At the DFT-PBEsol level, trigonal Zn3Si2GeC3S3 (P31m) shows a volume of 14 Å³/atom.

According to DFT-PBEsol, Zn_Al in cubic SnAlV6 (Pm-3) (site fraction 1/4) has a substitution energy of 0.9 eV.

At the SG4 level, tetragonal Sn3GeTe4 (P4/mmm) shows a volume of 29 Å³/atom.

According to WC, CsMgAgS2 (Cmme) has a theoretical E_gap of 2.3 eV.

At the DFT (r2SCAN) level, tetragonal Ga3AlIn4Zr8 (I4/mmm) shows a theoretical density of 7.267 g/cm3, an average nearest-neighbor distance ⟨d_NN⟩ of 2.963 angstrom, a lattice constant a of 6.152 angstrom, a cell parameter along the c axis of 17.21 angstrom, an average bond length from Al to its 12 closest atoms of 2.980 angstrom and an average bond length from Ga to its 12 closest atoms of 2.977 angstrom.

According to HSEsol, tetragonal Ir2Zr2La (I4/mmm) has an electronic DOS in a window of about ±0.4 eV centered on the Fermi energy of 0.641 states/eV per atom.

At the DFT (r2SCAN) level, Zn substituting for Ag (site 1 of 2) in Ag3PSe4 (I-42m) (1 in 12) shows a substitution energy of -0.1 eV.

According to optB88-vdW, monoclinic Ge5Si (100) (P2_1/m) (slab thickness 13.8 Å, H-passivated) has a VBM depth below vacuum of 4.2 eV.

According to hybrid DFT (HSE06), Ti_Sb in cubic KSbO3 (Fd-3m) (site fraction 1/8) has a theoretical largest gap near E_F of 2.537 eV, a theoretical energy separation between the highest filled and lowest empty states of 0.465 eV, a total magnetic moment per cell of 1 μB and a largest atomic spin magnetic moment of 0.154 μB.

According to DFT-PBEsol, Pd_Ir in rhombohedral InIr2Sc4 (R-3m) (site fraction 1/8) has an electronic DOS in a window of about ±0.4 eV centered on the Fermi energy of 0.627 states/eV per atom.

According to PET-OMat-S+D3(BJ) (machine-learned potential), the (11-20) surface of KInSbH (R3m) (6.8 Å film) has a surface energy σ of 0.5 J m-2.

At the PBEsol+DMFT level, Si_Al in inverse Heusler AlCoFe2 (site fraction 1/8) shows a largest lasting magnetic moment of any d shell in the paramagnetic regime of 2.411 μB and a largest instantaneous d-shell magnetic moment of 2.666 μB.